DFT results

ThSi2-type YSi2 (I41/amd) | r2SCAN | mean net atomic charge of Y from Bader analysis 1.63 e | mean net atomic charge of Si from Bader analysis -0.81 e
Cs$_{2}$PdAt$_{6}$ (Fm$\bar{3}$m) | r2SCAN+rVV10 | interband imaginary permittivity ε″ at 0.5 eV 2.3 | interband imaginary permittivity ε″ at 0.75 eV 8.5 | interband imaginary permittivity ε″ at 1 eV 14 | interband imaginary permittivity ε″ at 1.25 eV 17 | interband imaginary permittivity ε″ at 1.5 eV 9.8 | interband imaginary permittivity ε″ at 2 eV 1.7
α-PbO2-type calcium dichloride | r2SCAN+rVV10 | stiffness coefficient c$_{44}$ 10.5 GPa | stiffness coefficient c$_{55}$ 13.5 GPa | stiffness coefficient c$_{66}$ 19.3 GPa
ZrPd$_{5}$Al (P4/mmm) | r2SCAN | spectral width of the hyperbolic regime 0.00 eV | average interband contribution to Im(ε) in the 800–2500 nm range 7.8
Ba$_{2}$RhRuO$_{6}$ (C2/m) | r2SCAN | minimum ruthenium–oxygen bond distance d$_{min}$ 1.97 Å | minimum rhodium–oxygen bond distance d$_{min}$ 2.05 Å | minimum barium–oxygen bond distance d$_{min}$ 2.71 Å
Ba3Sr3Ag2Zn (Amm2) | r2SCAN | mean net atomic charge of Ba from Bader analysis 0.83 e | mean net atomic charge of Sr from Bader analysis 1.09 e | mean net atomic charge of Ag from Bader analysis -1.87 e | mean net atomic charge of Zn from Bader analysis -2.01 e
double perovskite Ba$_{2}$YReO$_{6}$ | r2SCAN | ħω_p 1.85 eV | Fermi velocity v$_{F}$ (rms) 2.20 ×10⁵ m/s | λ × ρ$_{0}$ 33.5 ×10⁻¹⁶ Ω m² | spin polarization of the current 100 %
La$_{4}$SiSbN (Cmcm) | r2SCAN+rVV10 | Sb 5s electron count per atom (filled states) 1.5 | band center ε_5s − E$_{F}$ of occupied Sb states -9.42 eV | Sb 5p electron count per atom (filled states) 3.7 | band center ε_5p − E$_{F}$ of occupied Sb states -2.65 eV | N 2p electron count per atom (filled states) 3.8 | band center ε_2p − E$_{F}$ of occupied N states -3.31 eV